DFT results

We ran DFT-r2SCAN on TiZn2 Laves phase and found that its net magnetization is 0.5 μB/atom.
We ran optB86b-vdW on CdSiP2 in I-42d and found that its net magnetization is 0.0 μB/atom.
When CaC2O4 in Pmna is calculated with DFT-r2SCAN, the net magnetization is 0.0 μB/atom.
When NaIn5S8 in R-3m is calculated with r2SCAN+rVV10, the net magnetization is 0.0 μB/atom.
When orthorhombic cordierite Mg2Al4Si5O18 is calculated with DFT-r2SCAN, the net magnetization is 0.0 μB/atom.
We ran DFT-r2SCAN on chalcopyrite NaPN2 in I-42d and found that its net magnetization is 0.0 μB/atom.
When NaAlTi3O8 in Cm is calculated with DFT-HSE06, the net magnetization is 0.0 μB/atom.
We ran DFT-r2SCAN on Ti3NbIr2 in P4mm and found that its net magnetization is 0.0 μB/atom.
When Bi3AlO6 in Cmc21 is calculated with r2SCANh, the net magnetization is 0.0 μB/atom.
We ran DFT-r2SCAN on NaFe4As2 in R-3m (remark: the magnetic order is undecided) and found that its net magnetization is 0.0 μB/atom.
We ran DFT-r2SCAN on Pd6Si in Cmcm and found that its net magnetization is 0.0 μB/atom.
We ran DFT-r2SCAN on SrGe2 in P-3m1 and found that its net magnetization is 0.0 μB/atom.